DFT results

HSE06 + spin-orbit coupling predicts that n-type conduction in 3R-molybdenum diselenide has a highest power factor over relaxation time (300 K) of 29 ×10¹⁰ W/(m K² s), a highest power factor over relaxation time (600 K) of 73 ×10¹⁰ W/(m K² s) and a highest power factor over relaxation time (900 K) of 110 ×10¹⁰ W/(m K² s).